First-principles data

Q: What does DFT-r2SCAN give for BaYNi10 [Pmmm]?
A: The resistivity times mean free path along worst axis is 15.9 ×10⁻¹⁶ Ω m² and the spin polarisation of current is 13 %.

Q: What does DFT-r2SCAN give for cubic SrCaPtAg [F$\bar{4}$3m, #216]?
A: The electrons per atom (filled shells, Pt 5d) is 9.5, the band centre from the Fermi level (filled shells, Pt 5d) is -2.74 eV, the electrons per atom (filled shells, Ag 4d) is 9.9 and the band centre from the Fermi level (filled shells, Ag 4d) is -5.27 eV.